Computed values

orthorhombic CoNi2Si6 (space group Immm), (001) facet, 5.7 Å thick layer by GGA-PBE => surface energy 1.44 J/m2
theta-CuGa2, Pt incorporated on the Cu sublattice (Pt_{Cu}), 1 in every 8 substituted by LDA => density of states within about 0.4 eV of the Fermi level 0.259 states/eV per atom
skutterudite nickel triphosphide by LDA => density of states within about 0.4 eV of the Fermi level 0.413 states/eV per atom
zinc metal, (0001) surface slab, t ≈ 7 Å, outermost Zn atoms replaced with Al by GGA-PBE => work function 3.68 eV
rhombohedral LaOF (space group R-3m), (11-20) surface, 4.0 Å film by GGA-PBEsol => ionization energy 5.01 eV
trigonal ordered CuGa0.5Al0.5O2 (space group P-3m1), (11-20) facet, 7.4 Å thick layer by revPBE+D3(BJ) (remark: doubtful: it includes the strain energy of another functional's geometry) => surface energy 1.60 J/m2
tetragonal lithium metagallate (space group I41/amd), (001) facet, 10.7 Å thick layer by HSE => calculated smallest direct gap 3.800 eV; vs experiment: bulk LiGaO2 (orthorhombic, Pna21): band gap 5.6 eV
orthorhombic InAl2As2Sb (space group Imm2) by PET-OMat-S+D3(BJ) (machine-learned potential) => bulk modulus 60 GPa
zinc-blende Si0.5Ge0.5 (space group F-43m) by HSE06@PBE => calculated band gap 1.09 eV; vs experiment: Si0.5Ge0.5 (alloy, amorphous): optical gap 1.43 eV (film, hydrogenated a-Si,Ge:H, about 50 at.% Ge, magnetron sputtered, Tauc plot)
MgTe, (110) film, about 12 Å thick, with S for the outermost Te by r²SCAN => ionization energy 4.37 eV
monoclinic ordered Hg0.6Cd0.4Se0.2Te0.8 (space group Cm) by PET-OMat-S (machine-learned potential) => elastic Debye temperature 146.3 K
tetragonal ordered Al0.5In0.5N (space group P4/mmm) by PET-OMat-S (machine-learned potential) => energy of mixing from AlN and InN in the Fm-3m structure 292.7 meV/atom
trigonal PdInSn (space group P3m1), (11-20) facet, 3.4 Å thick layer by revPBE (remark: doubtful) => density of states within about 0.2 eV of the Fermi level 0.631 states/eV per atom
Pt4Bi3Sb5 (space group R3) by GGA-PBE => density of states within about 0.4 eV of the Fermi level 0.290 states/eV per atom, energy of mixing from PtBi2 and PtSb2 in the Pa-3 structure 9.960 meV/atom
ZnTe (space group F-43m), (110) surface, 6.4 Å film by HSE => electron affinity 3.51 eV; vs experiment: ZnTe (zincblende, F-43m): electron affinity 3.53 eV (300 K)
Cu3SSe2 (space group Cmcm) by GGA-PBE => density of states within about 0.4 eV of the Fermi level 0.366 states/eV per atom